Simulation summary

crystal, symmetry, system, functional, distance from Pt to its nearest atom (in the bulk) [Å], Löwdin charge of Pt (in the bulk) [e], Hirshfeld moment of Pt (in the bulk) [μB]
Co, "P63/mmc, #194", "Pt substituting for Co at the basal ⟨a⟩ edge dislocation, dislocation with 1/3⟨11-20⟩ Burgers vector on the (0001) slip plane, line parallel to ⟨1-100⟩, supercell length 8.7 Å per defect along the line", RPBE, 2.56, 0.01, 0.34